First-principles data

Q: What does r2SCAN give for a neutral Ag antisite on the Te site (Ag(Te)) in Ag₂ZnSnS₂Te₂ in Fmm2 (32-atom cell, from the pure elements)?
A: The formation energy E_f is 1.6 eV.

Q: What does HSE06 give for a neutral Y interstitial in Y3AlO6 in R-3 (40-atom cell, from the pure elements) (remark: doubtful: it includes the strain energy of another functional's geometry)?
A: The formation energy E_f is 5.6 eV.

Task: estimate the LDA result for a neutral W vacancy (site 5 of 5) in W5CrN6 in P3m1 (48-atom cell, from the pure elements) (remark: doubtful: it includes the strain energy of another functional's geometry).
Answer: formation energy E_f 2.5 eV

Task: estimate the N12 result for a neutral Sn antisite on the Sr site (Sn(Sr)) in Sr₂Ni₄SnSb₃ in P4̄m2 (30-atom cell, from the pure elements) (remark: doubtful: it includes the strain energy of another functional's geometry).
Answer: formation energy E_f 2.1 eV